Computed values

WMo3P6As2 in No. 8, selenium-on-phosphorus substitution (Se_P) (site 2 of 6), substitution level 1/18
functional: r2SCAN meta-GGA
substitutional energy: 1.19 eV

Pd2S3 in Pmmn, sheet, 1 layer
functional: r2SCAN meta-GGA
electron affinity (EA): 4.57 eV

RbScGaF7 in Amm2
functional: DFT (PBEsol)
mean atomic volume: 13.4 Å^3/atom

MgHg2ZnS4 in No. 156, copper-on-mercury substitution (Cu_Hg) (site 2 of 2), substitution level 1/8
functional: r2SCAN meta-GGA
remark: doubtful: the moment doesn't fit the electron count, so bands are partly filled on this k-mesh
net magnetic moment of the simulation cell (spin only): 0.561 μB
maximum spin magnetic moment on a single atom: 0.210 μB

Pt4NiCu5, thin (100)-oriented layer, approximately 13 Å thick, indexed in the unit cell of the ordered structure
functional: r2SCAN meta-GGA
magnetization M: 0.16 Bohr magnetons per atom

Mn2CoAl2B2 in Cmmm
functional: DFT-LDA
DOS within ~0.2 eV of EF: 0.503 states/eV per atom
DOS spin polarization near EF: 25.89 %
maximum spin magnetic moment on a single atom: 0.373 μB

Ge3Bi2S6 in Cm
functional: rVV10
DOS within ~0.4 eV of EF: 0.216 states/eV per atom

In5GaAl2As8 in No. 38
functional: HSE06 hybrid DFT
directionally averaged hole effective mass (harmonic mean): 0.132 mₑ
energy relative to the composition-weighted average of In3AlAs4 and Ga3AlAs4 in their I-42m forms: 10.86 meV atom⁻¹

W2SnS4Se2 in No. 8
functional: rev-vdW-DF2
computed band gap: 0.29 eV

Ti2Pd2AlSb in No. 122, gold-on-palladium substitution (Au_Pd), substitution level 1/8
functional: HSE06 hybrid DFT
computed width of the largest electronic gap close to EF: 0.789 eV
computed HOMO-LUMO gap: 0.000 eV

L12 TiRh3, yttrium-on-rhodium substitution (Y_Rh), substitution level 1/24
functional: r2SCAN+SOC
remark: doubtful: it includes the strain energy of another functional's geometry
substitutional energy: 1.01 eV

MnHfSb2 in No. 164, (10-10) face, slab thickness = 10.3 Å
functional: DFT (PBEsol)
surface energy σ: 1.10 J/m²